- Al4Ga2InPAs6 in Cm: MACE-MPA-0 (machine-learned potential) VRH shear modulus G 32.68 GPa, E_Hill 85.44 GPa, highest Gamma-point phonon wavenumber of the calculated cell 393.9 cm-1, E_mix (ref. Ga3Al4PAs6 and In3Al4PAs6, both Cm) 5.264 meV atom⁻¹
- alpha-germanium monotelluride in R3m, (11-20) facet, 6.2 Å thick: HSE06@PBE calculated minimum direct band gap 1.043 eV
- ε-SnCu3 in Pmmn, (100) facet, 8.5 Å thick: r²SCAN+rVV10 D(E) averaged from about 0.2 eV below to about 0.2 eV above E_F 0.315 states/eV per atom
- Li2AuSn in F-43m, (110) surface, 6.8 Å film: PBE+D3 electron work function 3.81 eV
- AuBe5-type Ni5Zr, Nb(Zr) defect, sublattice concentration 1/4: PBE largest atomic spin magnetic moment 0.037 μB
- rutile chromium(IV) oxide, (001) facet, 7.2 Å thick: PBE (remark: doubtful) D(E) averaged from about 0.2 eV below to about 0.2 eV above E_F 0.153 states/eV per atom
- caesium hexafluorosilicate in Fm-3m, Sb(Si) defect, sublattice concentration 1/4: PBE+D3 net spin magnetic moment per cell 1 μB, largest atomic spin magnetic moment 0.159 μB
- SnSi2Ge3 in P3m1: PET-OMat-S (machine-learned potential) VRH shear modulus G 38.62 GPa, E_Hill 95.06 GPa, elastic constant C11 113.0 GPa, elastic constant C12 31.43 GPa, elastic constant C13 27.95 GPa, elastic constant C33 129.1 GPa
- Al2B3N4P in Imm2, Si substituting for B (site 1 of 3), 6.67% Si: PBE calculated max. energy gap near E_F 0.908 eV, calculated gap between the highest occupied and lowest unoccupied levels 0.000 eV
- SnGe (tin germanide) in R-3m, (0001) facet, slab thickness 7.2 Å, H-passivated: PBEsol (remark: doubtful: it includes the strain energy of another functional's geometry) surface energy γ relative to the bulk crystal and gas-phase H2 0.424 J m-2
- Ga2In2P3As in Pmm2, neutral Va(In) defect (next to 2 As and 2 P), supercell size: 32 atoms, reference: pure elements: LDA (remark: doubtful: it includes the strain energy of another functional's geometry) defect formation enthalpy ΔH_f 3.61 eV
- Nb2SC MAX phase, neutral Va(S) defect, supercell size: 32 atoms, reference: pure elements: SevenNet-0 (machine-learned potential) defect formation enthalpy ΔH_f 1.92 eV
- SrCaAu4O8 (strontium calcium gold oxide) in I-4, neutral Va(O) defect (site 1 of 2), supercell size: 28 atoms, reference: pure elements: PBEsol defect formation enthalpy ΔH_f 2.21 eV
- Sr-Cd-Hg compound Sr2CdHg in Fm-3m: LDA volume per atom 28.9 A^3/atom
- CdPb3O4 (cadmium lead oxide) in P4mm: PBE+D3(BJ) lattice constant a 4.166 angstrom, lattice parameter c 8.767 angstrom, density ρ 8.708 g/cc, nearest-neighbor distance averaged over all atoms 2.309 angstrom, mean interlayer distance 8.767 angstrom
- Bi3SbTe6 in Cm, sheet, 1 layer: HSE06@PBE calculated minimum direct band gap 1.564 eV